Simulation summary

When the gas-phase ion-pair formation e⁻ + Co(CO) → Co⁻ + CO⁺ + e⁻ is calculated with CCSD(T)//ωB97X-D3(BJ) (remark: not checked against measurements), the thermochemical threshold energy at 0 K is 14.26 eV.

When the removal of one surface atom as SiF3(g) on Si0.5Ge0.5(100)-(2×1), with one H on each dimer atom, after replacing 6.5 H per nm² by F (1.23 nm² cell) is calculated with r2SCAN+rVV10 (remark: not checked against measurements; a rebuilt layer, which a real surface needn't reach; an upper bound; one random arrangement of the alloy), the removal energy (at the easiest site found, with any ligands taken from the surface) is 2.78 eV.

We ran HSE06 on r2SCAN geometries on an In atom (neighbours O at 1.99, 2.07, 2.13 and 2.27 Å; nearest metal Ga at 3.00 Å; 2.29 Å from the defect) at an O vacancy (charge +1; the missing O was bonded to 4 In; nearest metals In at 2.2 Å, In at 2.3 Å, In at 2.3 Å, Ga at 3.3 Å and Ga at 3.6 Å) in amorphous oxide of In and Ga in the atomic ratio 1:2 (remark: a learned potential made the glass; it may ionize in a larger cell; this form is never the stable one in HSE06) and found that its net s spin on the atom (in its PAW sphere) is 0.044 electrons, its net p spin on the atom (in its PAW sphere) is 0.024 electrons and its net d spin on the atom (in its PAW sphere) is 0.009 electrons.

We ran optB88-vdW//r2SCAN+rVV10 on the reaction MoO2Cl2 → MoO2Cl* + Cl* at a full inhibitor layer of aniline (bound by aniline + OH* → C6H6N* + H2O; 4.3 per nm²) on amorphous InGaZnO4 with 6.9 OH per nm² (1.16 nm² cell) (remark: not checked against measurements; an unconfirmed saddle; one patch of a glass that a learned potential made; the slab has a lower form) and found that its transition-state energy (relative to the separated reactants) is -0.05 eV and its activation barrier (from the adsorbed state) is 0.68 eV.

When an O atom (bonded to 1 In, 1 Ga and 1 Zn; 2.85 Å from the defect) at interstitial H (charge +1; as a hydroxyl; nearest metals Zn at 2.3 Å, Ga at 2.5 Å, In at 2.7 Å, Zn at 2.8 Å and Ga at 3.0 Å) in amorphous 1:2:1 indium-gallium-zinc oxide is calculated with DFT (r2SCAN) (remark: not checked against measurements; a learned potential made the glass; includes a lasting rearrangement of the glass; without the cell's charged background, about 0.2 eV higher per unit of positive charge; with the core hole its sign may differ), the initial-state O 1s binding-energy shift (relative to its element's mean in the defect-free film) is -0.53 eV and the initial-state O 1s binding-energy shift (relative to the same atom without the defect) is -0.25 eV.

We ran unimolecular rate theory on r2SCAN-D4//PBE0-D3(BJ) on gaseous Al(CH3)F2 (10 Pa mixed with 100 Pa of N2) (remark: the same calculation in ωB97M-V missed its lab check on main-group rates) and found that its log10 of an upper bound on the total one-step unimolecular decomposition rate in s⁻¹ (100 °C) is -28.6, its log10 of an upper bound on the total one-step unimolecular decomposition rate in s⁻¹ (200 °C) is -19.0, its log10 of an upper bound on the total one-step unimolecular decomposition rate in s⁻¹ (300 °C) is -12.9, its log10 of an upper bound on the total one-step unimolecular decomposition rate in s⁻¹ (400 °C) is -8.8 and its temperature at which an upper bound on the total one-step unimolecular decomposition rate reaches 0.01 s⁻¹ is 690 °C.

We ran r2SCAN+rVV10 on Sc-doped wurtzite AlN with Sc on 41.7% of cation sites ((0001) film, ε_xx = ε_yy = -2%, single SQS cell (Al28Sc20N48)) and found that its mean Born effective charge of Al (perpendicular to c) is 2.65 e, its mean Born effective charge of Al (along c) is 2.77 e, its mean Born effective charge of Sc (perpendicular to c) is 3.03 e, its mean Born effective charge of Sc (along c) is 3.16 e, its mean Born effective charge of N (perpendicular to c) is -2.81 e and its mean Born effective charge of N (along c) is -2.93 e.

We ran PBEsol on r2SCAN+rVV10 geometries on the Ruddlesden-Popper form of Sr4Ti3O10 ((001) film at +2% biaxial strain, space group Aea2, the ideal Ruddlesden-Popper cell's axes a ≤ b) (remark: not checked against measurements) and found that its mean Born effective charge of Sr along a is 2.47 e, its mean Born effective charge of Sr along b is 2.47 e, its mean Born effective charge of Sr along c is 2.66 e, its mean Born effective charge of Ti along a is 6.37 e, its mean Born effective charge of Ti along b is 6.37 e and its mean Born effective charge of Ti along c is 6.22 e.

When the reaction Zr* + 4 F* + 2 PMe3(g) → Zr vacancy + ZrF4(PMe3)2(g) at a top Zr atom (originally bonded to already come out onto the surface, 6.4 Å from its site, and has 6 F) on ZrO2(-111) (monoclinic, fluorinated surface, 18.0 F/nm²) (restructured surface, 1.33 nm² supercell) is calculated with ωB97M-V//r2SCAN+rVV10 (remark: not checked against measurements; the surface has many rebuilt forms, and lower ones may exist; the surface is metastable, as it has a lower form), the overall reaction energy per atom removed is 0.96 eV.

We ran LAK on r2SCAN geometries on a Zn atom (bonded to 5 O; 2.77 Å from the defect) at an O vacancy holding one H (charge -1; as H on metal; the missing O was bonded to 3 In and 1 Ga; nearest metals Ga at 1.6 Å, In at 1.7 Å, In at 2.3 Å, In at 2.5 Å and Ga at 3.7 Å) in amorphous In-Ga-Zn oxide (In:Ga:Zn = 3:2:1) (remark: such values missed their lab check; a learned potential made the glass; it may ionize in a larger cell; metals trap two of the electrons, and in HSE06 such forms are almost never as stable as charge +1) and found that its quadrupole coupling C_Q of ⁶⁷Zn is 19.8 MHz.

We ran PBEsol + non-self-consistent spin-orbit coupling on a freestanding (100) thin film (t = 1.76 nm) of platinum in Fm-3m, cubic (9 monolayers) and found that its density of states at the Fermi level is 1.93 states/(eV atom).

We ran r2SCAN on r2SCAN+rVV10 geometries on a Mo atom (in Cl2MoO2; bonded to 2 O and 2 Cl, and to Si of the surface) of reacted MoO2Cl2 (inserted into a surface Si-Si bond) on Si(100)-(2×1), with one OH and one H on each dimer, and every OH on the same side of the row (coverage 0.85 per nm²) (remark: other products may be lower) and found that its Bader charge of Mo (ground state) is 2.05 e.

When oxygen vacancy (V_O) in amorphous gallium zinc oxide with Ga:Zn = 1:1 (mean over samples) is calculated with DD-PBE0 + transition-state theory with r2SCAN prefactors (remark: a learned potential made the glass; not checked against measurements), the log10 of the defect's diffusivity in cm²/s (at 100 °C, Fermi level at the conduction band minimum, with trapping at charge 0) is -41.4, the log10 of the defect's diffusivity in cm²/s (at 200 °C, Fermi level at the conduction band minimum, with trapping at charge 0) is -32.8, the log10 of the defect's diffusivity in cm²/s (at 300 °C, Fermi level at the conduction band minimum, with trapping at charge 0) is -27.1 and the log10 of the defect's diffusivity in cm²/s (at 400 °C, Fermi level at the conduction band minimum, with trapping at charge 0) is -23.1.

We ran binary-encounter-Bethe (BEB) theory on Hartree-Fock orbitals with an ωB97M-V threshold on gaseous GeMeCl (name: chloro(methyl)germanium) (remark: not checked against measurements) and found that its peak total electron-impact ionization cross section is 9.85 Å² and its electron energy at the peak of the ionization cross section is 64 eV.

We ran DFT (r2SCAN) on zinc blende GaN co-doped with 4.17% Mg and 4.17% Hf on the cation sites (0 GPa, Ga44Mg2Hf2N48 quasirandom supercell, single configuration) (remark: not checked against measurements) and found that its energy relative to the wurtzite phase is 28.2 meV per formula unit.

When an O atom (bonded to 1 Ga and 3 Zn at 1.84 to 2.09 Å) in amorphous oxide of Ga and Zn in the atomic ratio 1:2 (no defects, quench #1) is calculated with LAK on r2SCAN geometries (remark: such values missed their lab check; a learned potential made the glass; the sign means little, as η is near 1), the quadrupole coupling C_Q of ¹⁷O is -2.57 MHz.

We ran rev-vdW-DF2 on ZnCl2 adsorbed on Co(0001) (remark: this method missed its lab check on binding energies; some starts fell apart, so it may be short-lived) and found that its harmonic free energy of adsorption at 10 Pa (200 °C) is -0.44 eV, its harmonic free energy of adsorption at 10 Pa (300 °C) is -0.22 eV and its harmonic free energy of adsorption at 10 Pa (400 °C) is 0.00 eV.

We ran rev-vdW-DF2 on r2SCAN+rVV10 geometries on one N2 molecule in low-k organosilicate glass (SiCOH) with a 1:3 CH3:Si ratio (Si30C10O55H30 supercell) (at the bottleneck of one simulation cell, centered 1.83 Å from the nearest atom of the unperturbed glass, shortest guest–host contact N···H 2.46 Å) (remark: not checked against measurements; the glass is a bond-switching model) and found that its barrier to permeation (highest point of the easiest path through the glass, relative to the free gas) is 0.41 eV and its barrier to diffusion (highest point of the easiest path through the glass, relative to the lowest site) is 0.61 eV.

When the CH3C* adlayer on Sc–Si-terminated ScSi(010) (axis lengths c < a < b) (periodic surface cell of 1.16 square nanometres) is calculated with r2SCAN+rVV10//rev-vdW-DF2 (remark: not checked against measurements), the mean formation energy per adsorbate (0.9 per nm², against CH4(g) and H2(g)) is 2.20 eV, the mean formation energy per adsorbate (1.7 per nm², against CH4(g) and H2(g)) is 2.09 eV, the mean formation energy per adsorbate (2.6 per nm², against CH4(g) and H2(g)) is 2.14 eV, the mean formation energy per adsorbate (3.4 per nm², against CH4(g) and H2(g)) is 2.13 eV, the mean formation energy per adsorbate (4.3 per nm², against CH4(g) and H2(g)) is 2.12 eV and the mean formation energy per adsorbate (5.2 per nm², against CH4(g) and H2(g)) is 2.14 eV.

We ran CCSD(T)//ωB97X-D3(BJ) on the gas-phase dissociative electron attachment e⁻ + GeMe2Br → GeMeBr + CH3⁻ (remark: not checked against measurements) and found that its thermochemical threshold energy at 0 K is 1.65 eV.

When a silver-on-silicon substitution in β-silicon nitride in P63/m, hexagonal (spin magnetic moments of 3 and 2 μB in charge states 0 and -1, respectively) is calculated with DFT (r2SCAN) (remark: this method missed its lab check), the transition level above valence band (0/-1) is 0.60 eV and the transition level below conduction band (0/-1) is 4.39 eV.

When the reaction Ir(EtCp)(cod)* → Ir(cyclo[CCH2CH2CHCHCH2CH2CH])(EtCp)* + H* on Ir(111) precovered with 0.6 (EtCp) per nm² (1.61 nm² cell, cod: 1,5-cyclooctadiene) is calculated with optB88-vdW//rev-vdW-DF2 (remark: the same calculation in rev-vdW-DF2 missed its lab check on clean surfaces' barriers; it binds differently on the clean surface), the energy of the transition state less that on the clean surface, both relative to the gas is 0.06 eV.

When H at the grain boundary of a Σ5 (001) twist bicrystal of fcc Rh (at interstitial sites, 2.77 atoms nm⁻² of solute) is calculated with r2SCAN + Landauer transport (remark: this method missed its lab check on pure metals' clean boundaries; may not be converged), the specific resistance added to the clean boundary's is 0.019 fΩ m², the specific resistance is 0.418 fΩ m², the mean electron reflection probability is 49.8 % and the Landauer conductance per area is 1.194 ×10¹⁵ S/m².

We ran PBE0-D3(BJ)//ωB97X-D3(BJ) on the gas-phase dissociation SeCl(OiPr) → SeCl + OiPr (remark: not checked against measurements) and found that its bond dissociation energy at 0 K is 2.30 eV.